Computed values

rhombohedral aluminum gallium phosphide Al$_{2}$GaP$_{3}$ (R3) / OFR2 / enthalpy of formation: -0.59 eV atom⁻¹
rhombohedral CrGeSTe (R$\bar{3}$m) / HSE06 (remark: doubtful: it relaxed to a cell whose proportions differ from the given one's by over 8%) / enthalpy of formation: -0.36 eV atom⁻¹
tetragonal InAsO$_{4}$ (I4$_{1}$/a) / SevenNet-l3i5 (machine-learned potential) / enthalpy of formation: -1.34 eV atom⁻¹; vs observed: InAsO4 (phase not stated): formation enthalpy -233.8 kcal/mol, or -1.69 eV/atom (298 K)
rhombohedral palladium manganese oxide PdMnO$_{2}$ (R$\bar{3}$m) / PBEsol (remark: doubtful) / enthalpy of formation: -1.22 eV atom⁻¹
monoclinic Li$_{3}$H$_{3}$P$_{2}$ (Pm) / N12 / enthalpy of formation: -0.23 eV atom⁻¹
tetragonal Mg-Sc-Al compound Mg$_{3}$Sc$_{4}$Al (P4/mmm) / HSE06 / enthalpy of formation: -0.17 eV atom⁻¹
tetragonal lanthanum copper silicide LaCuSi (I$\bar{4}$m2) / r²SCAN / enthalpy of formation: -0.61 eV atom⁻¹
Mg6SnS8 (Fm-3m) / TM / enthalpy of formation: -1.37 eV atom⁻¹
rhombohedral La$_{2}$SH$_{4}$ (R$\bar{3}$m) / r²SCAN / enthalpy of formation: -1.21 eV atom⁻¹
trigonal tantalum nickel arsenide TaNi$_{2}$As$_{2}$ (P$\bar{3}$m1) / r2SCAN+rVV10 / enthalpy of formation: -0.33 eV atom⁻¹
tetragonal Mg-Cd-Pt-In compound MgCdPt$_{2}$In$_{2}$ (P$\bar{4}$m2) / HSE06 / enthalpy of formation: -0.58 eV atom⁻¹
cubic Sc-Ir-Co-Al compound ScIrCoAl (F$\bar{4}$3m) / RPA@PBEsol (remark: doubtful: it includes the strain energy of another functional's geometry) / enthalpy of formation: -0.77 eV atom⁻¹
monoclinic Ti-Mo-W-Al compound Ti$_{4}$MoWAl$_{6}$ (C2/m) / PET-OMAD-S (machine-learned potential) / enthalpy of formation: -0.31 eV atom⁻¹
rhombohedral Ge$_{2}$BiSbSe$_{5}$ (R3m) / LDA / enthalpy of formation: -0.22 eV atom⁻¹
trigonal Hf$_{3}$MoC$_{2}$Si$_{2}$ (P3m1) / PBEsol / enthalpy of formation: -0.72 eV atom⁻¹
CdZnTe2 (P3m1) / TM (remark: doubtful: the cell isn't fully relaxed) / enthalpy of formation: -0.32 eV atom⁻¹
Ca4CdCuO6 (C2/m) / WC (remark: doubtful: the run may have ended in a false, metastable or unconverged electronic or spin state) / enthalpy of formation: -2.37 eV atom⁻¹
hexagonal Sc$_{2}$AsTe (P6$_{3}$/mmc) / HSE06 (remark: doubtful: it includes the strain energy of another functional's geometry) / enthalpy of formation: -1.55 eV atom⁻¹
monoclinic Nb-Al compound NbAl (Cm) / PBEsol / enthalpy of formation: -0.25 eV atom⁻¹
tetragonal strontium aluminum telluride SrAl$_{2}$Te$_{4}$ (I422) / PET-OMAD-S (machine-learned potential) / enthalpy of formation: -0.81 eV atom⁻¹
monoclinic Cu$_{2}$Ga$_{2}$Se$_{3}$S (C2) / PBEsol / enthalpy of formation: -0.50 eV atom⁻¹
cubic In-Li-Sn compound InLiSn (F$\bar{4}$3m) / r²SCAN / enthalpy of formation: -0.14 eV atom⁻¹
tetragonal titanium zinc silicide Ti$_{3}$Zn$_{2}$Si (P4/mmm) / SevenNet-0 (machine-learned potential) / enthalpy of formation: -0.47 eV atom⁻¹
tetragonal Lu$_{3}$Si$_{2}$N$_{3}$O$_{4}$ (I$\bar{4}$m2) / MACE-MPA-0 (machine-learned potential) / enthalpy of formation: -2.34 eV atom⁻¹
tetragonal K$_{2}$TeBr$_{4}$I$_{2}$ (I4/mmm) / PBEsol / enthalpy of formation: -1.08 eV atom⁻¹
Sr2MgSb2 (Cmc21) / PET-MAD-S 1.6 (machine-learned potential) / enthalpy of formation: -1.14 eV atom⁻¹
Si2Se3 (R-3m) / rVV10 / enthalpy of formation: -0.12 eV atom⁻¹
hexagonal BaGeAs (P$\bar{6}$m2) / HSE06 / enthalpy of formation: -0.68 eV atom⁻¹
Sn5S2Se3 (R-3m) / HSE06 / enthalpy of formation: -0.37 eV atom⁻¹
monoclinic ZrPt$_{2}$Se$_{5}$Te (Cm) / optB88-vdW / enthalpy of formation: -0.61 eV atom⁻¹
rhombohedral Ca$_{3}$Zn$_{3}$BiSb$_{2}$H$_{3}$ (R3) / PBEsol+D3 / enthalpy of formation: -0.54 eV atom⁻¹
CaHfNbIr2 (I-4m2) / revTPSS / enthalpy of formation: -0.48 eV atom⁻¹